First-principles data

At the PBEsol+DMFT level, HfTiMo2 [Fm-3m, no. 225] shows a largest screened d-shell local moment in the paramagnetic phase of 0.234 Bohr magnetons, a maximum short-time (τ = 0) d-shell moment of 1.796 Bohr magnetons and a mass enhancement m*/m of 1.156.

According to BLYP, ZrPt2 [I4/mmm, no. 139] has a DOS within ~0.2 eV of EF of 0.509 states/eV per atom and a mean Fermi velocity ⟨vF⟩ of 3.814 10⁵ m/s.

At the HSE06 level, NbZn2 [Immm, no. 71] (at the lattice parameters of NbPd2) shows a DOS within ~0.2 eV of EF of 0.852 states/eV per atom and a mean Fermi velocity ⟨vF⟩ of 3.390 10⁵ m/s.

According to MACE-MPA-0 (machine-learned potential), Ga5In3Sb8 [P3m1] (remark: without LO-TO splitting) has a maximum zone-center phonon frequency (no LO-TO splitting) of 198 cm^-1.

At the PET-OMAD-S (machine-learned potential) level, In4As3Bi [Amm2, no. 38] (remark: without LO-TO splitting) shows a maximum zone-center phonon frequency (no LO-TO splitting) of 208 cm^-1.

According to MACE-MPA-0+D3(BJ) (machine-learned potential), CN [Pnnm, no. 58] (+1% strain applied along the [010] axis) has a lowest q = 0 optical phonon frequency ν_opt (minus sign if imaginary) of 288.7 cm^-1.

At the vdW-DF-C09 level, Mg5ZnSe2Te4 [P3m1, no. 156] shows a hole effective mass (harmonic mean over directions) of 0.428 m_0.

According to MACE-MPA-0 (machine-learned potential), Ir2NiCoAl4 [Cmmm, no. 65] has a formation energy of -0.8 eV/atom.

According to r²SCAN, MgLi2SiTe4 [I-42m, no. 121] has a static dielectric constant κ of 8.

According to RS-DDH, ZnTa2O6 [C2/m, no. 12] has a theoretical VBM–CBM gap of 6.2 eV. Measurements on ZnTa2O6 (Pbcn) find a band gap of 4.36 eV.

According to HSE06, Sc2InGaN4 [R3m, no. 160] has a theoretical VBM–CBM gap of 2.1 eV.

According to GGA-PBEsol, CsYHgF6 [P312, no. 149] (-1% strain applied along the [0001] axis) has a mean atomic volume of 22 A^3/atom.

At the r²SCAN level, Al2B [P-3m1, no. 164] shows a mean atomic volume of 13 A^3/atom.

At the r²SCAN level, Cu4SnGeS6 [Cm, no. 8] shows a max. Γ phonon freq. (computed cell) of 377.9 cm^-1 and an energy of mixing ΔE_mix (reference states: Cu2GeS3 and Cu2SnS3, both in space group Imm2) of 3.039 meV per atom.

At the LDA level, In2ZnGeN4 [I-4, no. 82] shows a formation energy of -0.4 eV/atom.

At the r2SCAN+rVV10 level, CsLiMgTe2 [C2/m, no. 12] (remark: doubtful) shows a hole effective mass (harmonic mean over directions) of 0.695 m_0.

According to HSE06, BaAgBiS3 [P21/m] has a theoretical VBM–CBM gap of 1.9 eV.

According to r2SCAN+D3(BJ)-ATM, CsKRbBiF6 [R3] (remark: doubtful: the cell and its end members may not have kept one structure) has an energy of mixing ΔE_mix (reference states: CsRb2BiF6 and CsK2BiF6, both in space group R3) of -10.01 meV per atom.

According to HSE06, YScAu4 [C2/m, no. 12] has a theoretical VBM–CBM gap of 0.0 eV.

According to r2SCAN+SOC, Ba2FeO3 [Immm, no. 71] has a net spin moment of 0.5 μB per atom.

According to MVS, BaRh2Mg3 [P6/mmm] has a DOS within ~0.2 eV of EF of 0.379 states/eV per atom.

At the HISS+SOC level, Cu2InGaSe4 [I-4, no. 82] shows a theoretical minimum direct band gap of 1.581 eV.

According to r²SCAN, CaPtGa2Sn [Fmm2, no. 42] (remark: doubtful: the k-mesh, or the interpolation on it, may be too coarse) has an a-axis length of 6.033 Å and a length of lattice vector b of 6.044 Å.

According to DSH, HfZrO4 [Pmn21, no. 31] has a theoretical VBM–CBM gap of 5.4 eV.